Calculated properties

amorphous InGaZnO4 of low density (4.75 g/cm³), Zn atom (bonded to 4 O at 1.88 to 2.05 Å), defect-free, quenched sample 4 by r2SCAN with semicore states (remark: such values missed their lab check; a learned potential made the glass) → nuclear quadrupole coupling constant C_Q of ⁶⁷Zn -16.5 MHz